DFT results

Q: What does r2SCAN+rVV10 give for wurtzite-type AlN with lanthanum substituted on 8.33% of the cation sites ((0001) film at 0% biaxial strain, one quasi-random Al44La4N48 cell, single domain)?
A: The e33 (clamped-ion) is -0.54 C/m2, the e33 (internal-strain contribution) is 2.04 C/m2 and the clamped-ion component C33 of the elastic tensor is 430 GPa.

Q: What does HSE06 on r2SCAN+rVV10 geometries give for an antiparallel bilayer of SnS2 on GaS in AbbA BaC stacking (sites lettered from the bottom, anions in capitals, strained to a common lattice) (remark: not checked against measurements)?
A: The calculated electronic band gap is 1.77 eV.

Task: estimate the CCSD(T)//ωB97X-D3(BJ) result for the gas-phase electron-impact dissociative ionization e + CHF2CF2 → CHF2CF⁺ + F + 2e (parent molecule: 1,1,2,2-tetrafluoroethyl radical) (remark: not checked against measurements).
Answer: thermochemical reaction threshold ΔE(0 K) 14.79 eV

Q: What does DFT-r2SCAN give for Ni substituting for Si at the Σ5 (210)[001] symmetric tilt grain boundary in fluorite NiSi2 (one antisite atom per 1.30 nm²) (remark: not checked against measurements; the cut leaves faces that lie above the crystal's plain ones)?
A: The segregation energy at the free surface minus that at the interface per antisite atom (both negative if bound), for the most stable site on either fracture surface is 0.99 eV, the ΔW_sep/A, antisite atom at its most stable site on either fracture surface is 0.12 J m-2 and the ΔE_seg (free surface) for an antisite atom moving from a bulk NiSi2 substitutional site to its lowest-energy site on either fracture surface, negative if bound is 0.78 eV.

Task: estimate the ωB97M-V//ωB97X-D3(BJ) result for gaseous HfCl2I (name: dichloroiodohafnium) (remark: not checked against measurements; probably a little low, as the bonds to iodine come out too short).
Answer: vertical electron affinity (VEA) 1.32 eV and vertical electron detachment energy of the anion 1.46 eV

Q: What does RPBE//rev-vdW-DF2 give for the reaction Ni(iPr-dad)2* → Ni(CH3CH(CH3)NCHCHNC(CH3)CH3)(iPr-dad)* + H* on Al/Ni-terminated NiAl(110) precovered with 12.2 Al per nm² (1.64 nm² cell, iPr-dad: 1,4-diisopropyl-1,4-diazabutadiene)?
A: The Ea,app (from the gas-phase reactant) is 1.29 eV.

Q: What does rev-vdW-DF2//r2SCAN+rVV10 give for the reaction RuO4 → RuO4* (between the inhibitors) at a full inhibitor layer of hexafluoroacetylacetone (enol) (bound by Hhfac → C5HO2F6* + ½ H2; 2.5 per nm²) on bare Ru(0001) (1.57 nm² cell) (remark: not checked against measurements)?
A: The adsorbed-product state energy with respect to the isolated reactants is -2.54 eV.

Q: What does ωB97M-V//r2SCAN+rVV10 give for the reaction N-H* + Ru(tmm)(CO)3 → N-Ru(CO)3(tmm·H)* (Ru(tmm)(CO)3 = tricarbonyl(trimethylenemethane)ruthenium) on amorphous Si3N4 with 4.3 NH2 and 4.3 NH per nm² (1.16 nm² cell) (remark: not checked against measurements; its edge-sharing tetrahedra may be unusually reactive; one patch of a glass that a learned potential made; the reference surface relaxed to a lower form; the slab has a lower form)?
A: The adsorbed-product state energy with respect to the isolated reactants is -0.40 eV.

Task: estimate the r2SCAN+rVV10//rev-vdW-DF2 result for the reaction H2* → 2 H* on Al-terminated θ-CuAl2(001) precovered with 15.7 Al per nm² (1.46 nm² cell) (remark: not checked against measurements; a stray imaginary mode, so a lower structure may lie near).
Answer: reaction energy with each species adsorbed separately -0.22 eV

Q: What does r2SCAN on r2SCAN+rVV10 geometries give for the adsorbed product of the step O-SiMe2(NMe2)* + H → O-SiMe2(NMeCH2)* + H2 (earlier: SiMe2(NMe2)2 binds at O-H and loses NMe2 as HNMe2) on α-cristobalite SiO2(101) with 4.9 Q³ silanols/nm² (coverage 0.61 per nm²) (remark: the product may have lower forms)?
A: The E_vac(with adsorbate) − E_vac(without adsorbate) is -0.38 eV.

Q: What does PBE0-D3(BJ)//ωB97X-D3(BJ) give for the gas-phase dissociation CoMe(CO)2 → Co(CO)2 + CH3 (remark: not checked against measurements; the double hybrid and the other functionals disagree)?
A: The bond dissociation energy (BDE) at 0 K is 1.93 eV.

Q: What does scalar-relativistic r2SCAN give for an isolated pair of neutral Pd and Pt atoms (lowest electronic state found, spin-unrestricted)?
A: The ⟨S²⟩(R = 1.5 Å) is 2.02, the ⟨S²⟩(R = 1.6 Å) is 2.02, the ⟨S²⟩(R = 1.8 Å) is 2.01, the ⟨S²⟩(R = 2 Å) is 2.01 and the ⟨S²⟩(R = 2.2 Å) is 2.03.

Q: What does DFT-r2SCAN give for H interstitial in amorphous In-Ga-O (In:Ga = 3:1) (charge -1, with H bonded to In at 1.90 Å, In at 1.97 Å, and 2.40 Å from the nearest O) (remark: a learned potential made the glass; this method's wavenumbers just missed their lab check)?
A: The highest harmonic wavenumber of H is 1283 1/cm and the Bader charge on H is -0.42 e.

Q: What does LAK on r2SCAN geometries give for an O atom (neighbours Ga at 1.79 Å (which has 4 O), Ga at 1.85 Å (3 O), Zn at 1.95 Å (4 O); 2.83 Å from the defect) at an O vacancy holding one H (charge 0; as H on metal; the missing O was bonded to 2 Ga and 1 Zn; nearest metals Ga at 1.8 Å, Ga at 2.1 Å, Zn at 2.4 Å, Ga at 3.6 Å and Ga at 3.6 Å) in amorphous GaZnO_x (Ga/Zn = 2/1) (remark: not checked against measurements; a learned potential made the glass; it may ionize in a larger cell; this form is never the stable one in HSE06)?
A: The isotropic component of the ¹⁷O hyperfine tensor is -67.8 MHz, the smallest-magnitude ¹⁷O A-tensor principal component is -59.8 MHz, the intermediate-magnitude principal value of the ¹⁷O hyperfine tensor is -60.1 MHz and the largest-magnitude principal value of the ¹⁷O hyperfine tensor is -83.5 MHz.

Q: What does r2SCAN ΔSCF give for silver on the gallium site (AgGa) in indium gallium zinc oxide (InGaZnO4) (space group P2/m) (Ga and Zn ordered in rows, charge -2, atom: O with 1 Ga at 1.81 Å, 2 Zn at 1.90 to 2.05 Å and 1 Ag at 2.29 Å, 2.3 Å from the defect) (remark: such values missed their lab check)?
A: The O 1s binding energy shift with respect to the corresponding site in the pristine bulk is -1.51 eV, the O 1s core-level binding energy shift relative to the average over O sites in the perfect crystal is -1.24 eV, the O 1s BE shift due to initial-state effects, relative to the same lattice site in the pristine bulk is -1.40 eV and the final-state term of the O 1s CLS (referenced to the equivalent site in the defect-free bulk) is -0.11 eV.

Q: What does r2SCAN + defect scattering theory give for a substitutional chromium atom (CrAg) in elemental silver (Ag) (space group Fm-3m) (remark: the functionals differ widely)?
A: The residual resistivity per atomic percent in the dilute limit is 1.43 μΩ cm per at.%.